Simulation summary

- Si-H bond cleavage in SiH(SiH3)F-H (Si cluster model) by aqueous F⁻, 3 additional explicit water molecules, 1 M etchant, associative mechanism: LC-ωPBE-D3(BJ)/SMD//B3LYP-D4 (remark: this method missed its lab check) Gibbs energy change ΔG for forming the prereaction complex from the separated reactants at 25 °C 29.9 kJ/mol, ΔG_IM relative to the sum of the isolated reactants (adduct intermediate, T = 25 °C) 5.9 kJ/mol, ΔG(separated reactants → TS2) for Si–H bond cleavage with transfer of H at 25 °C 97.9 kJ/mol, Gibbs energy ΔG of the post-reactive complex relative to the reactants at infinite separation (25 °C) -69.0 kJ/mol
- Si–Si bond breaking by NH3 attack on Si(SiH3)2(OH)-SiH3 in water (cluster model for Si), 3 additional explicit water molecules, 1 M etchant, associative mechanism: ωB97M-V/SMD//B3LYP-D4 (remark: this method missed its lab check) Gibbs energy change ΔG for forming the prereaction complex from the separated reactants at 25 °C 20.9 kJ/mol, ΔG(INT1, adduct) at 25 °C relative to separated reactants 56.5 kJ/mol, relative Gibbs energy ΔG of INT2 (bond cleaved, incoming group bound to the central atom, 25 °C, separated reactants as zero) 105.7 kJ/mol, free energy of the third activated complex (H transfer) relative to the sum of the individual reactant free energies at 25 °C 106.3 kJ/mol, Gibbs energy ΔG of the post-reactive complex relative to the reactants at infinite separation (25 °C) -34.7 kJ/mol
- aqueous Si–N bond breaking in Si(NH2)2F–N(SiH3)2 (model cluster for silicon nitride) by the HO2⁻ ion without breaking its O–O bond, 3 additional explicit water molecules, 1 M etchant, associative mechanism: r2SCAN-D4/SMD//B3LYP-D4 (remark: this method missed its lab check) Gibbs energy change ΔG for forming the prereaction complex from the separated reactants at 25 °C 11.6 kJ/mol, free energy of TS1 (Si–O formation with H transfer) relative to the isolated reactants at 25 °C 34.3 kJ/mol, ΔG(INT1, adduct) at 25 °C relative to separated reactants -14.7 kJ/mol, relative free energy of the second transition structure (H transfer) at 25 °C, with the sum of the isolated reactants set to zero -10.9 kJ/mol, relative Gibbs energy of the adduct INT2 (25 °C, separated reactants as zero) -13.6 kJ/mol, relative Gibbs energy of transition state 3 (Si-O formation and 2 H transfers, separated reactants = 0, 25 °C) 19.8 kJ/mol
- Si–Si bond scission by HF2⁻ in water for the silicon model cluster SiH2(SiH3)–SiH3, 1 M etchant, no further explicit water, associative path: ωB97M-V/C-PCM//B3LYP-D4 (remark: this method missed its lab check; with so few waters the separated reactants lie too high, so the etchant seems too reactive) Gibbs energy change ΔG for forming the prereaction complex from the separated reactants at 25 °C 24.8 kJ/mol, Gibbs free energy of the first transition state (Si-F bond formation) relative to the separated reactants at 25 °C 71.0 kJ/mol, ΔG(INT1, adduct) at 25 °C relative to separated reactants 52.0 kJ/mol, relative Gibbs energy ΔG of INT2 (bond cleaved, incoming group bound to the central atom, 25 °C, separated reactants as zero) 75.1 kJ/mol, Gibbs energy ΔG of the post-reactive complex relative to the reactants at infinite separation (25 °C) -80.9 kJ/mol
- oxidation of the Si-Si bond of SiHF-Si by H2O2 with HCl in water, on an edge of a ten-atom silicon cage capped with H as on a (100) face (cluster model), 3 additional explicit water molecules, 1 M preassociated etchant, single-step oxidation: ωB97M-V/SMD//B3LYP-D4 (remark: this method missed its lab check) Gibbs energy change ΔG for forming the prereaction complex from the separated reactants at 25 °C 29.8 kJ/mol, Gibbs free energy of activation from the separated reactants, 3 × Si–O formed, Si–Si and O–O broken, 2 H transferred, T = 25 °C 85.2 kJ/mol, Gibbs energy ΔG of the post-reactive complex relative to the reactants at infinite separation (25 °C) -483.4 kJ/mol
- HF2⁻ attack on the Ge-Ge bond of Ge(OH)-Ge in water, at a corner site of a ten-atom Ge cluster capped with H that models a Ge(111) surface, 3 additional explicit water molecules, 1 M etchant, associative mechanism: r2SCAN-D4/SMD//B3LYP-D4 (remark: this method missed its lab check) Gibbs energy change ΔG for forming the prereaction complex from the separated reactants at 25 °C 18.7 kJ/mol, free energy of TS1 (Ge–F formation with H transfer) relative to the isolated reactants at 25 °C 88.5 kJ/mol, ΔG(INT1, adduct) at 25 °C relative to separated reactants 85.4 kJ/mol, relative Gibbs energy ΔG of INT2 (bond cleaved, incoming group bound to the central atom, 25 °C, separated reactants as zero) 102.3 kJ/mol, INT3 free energy at 25 °C referenced to infinitely separated reactants (after bond scission, with a new group on the reaction center) 121.7 kJ/mol, Gibbs energy ΔG of the post-reactive complex relative to the reactants at infinite separation (25 °C) 25.2 kJ/mol
- Si–N bond cleavage in Si(CH3)(OH)2-NHSiH3 (SiCN cluster model) by HF with HCl in aqueous solution, 3 additional explicit water molecules, 1 M preassociated etchant, associative pathway: LC-ωPBE-D3(BJ)/SMD//B3LYP-D4 (remark: this method missed its lab check) Gibbs energy change ΔG for forming the prereaction complex from the separated reactants at 25 °C 0.1 kJ/mol, free energy of TS1 (Si–F formation with H transfer) relative to the isolated reactants at 25 °C 27.8 kJ/mol, ΔG_IM relative to the sum of the isolated reactants (adduct intermediate, T = 25 °C) -7.1 kJ/mol, Gibbs energy ΔG of the post-reactive complex relative to the reactants at infinite separation (25 °C) -73.3 kJ/mol
- breaking of the Ti-O bond in a cluster model of TiO2, Ti(OH)3-OTi(OH)3, on reaction with F⁻ in the aqueous phase, plus 6 explicit H2O, etchant conc. 1 M, route beginning with attachment of the incoming group to the metal: ωB97M-V/C-PCM//B3LYP-D4 (remark: this method missed its lab check; includes the metal's uptake of water; the metal may hold too few waters; forms with a further bridge, which can be much lower, were left out) Gibbs energy change ΔG for forming the prereaction complex from the separated reactants at 25 °C -5.7 kJ/mol, Gibbs free energy of the first transition state (Ti-F bond formation) relative to the separated reactants at 25 °C -7.3 kJ/mol, intermediate free energy referenced to the free reactants (bond not yet broken, entering group other than water bonded to the metal, 25 °C) -36.1 kJ/mol, relative free energy of TS2 at 25 °C (Ti-O cleavage, separated reactants taken as zero) 1.4 kJ/mol, Gibbs energy ΔG of the post-reactive complex relative to the reactants at infinite separation (25 °C) -6.6 kJ/mol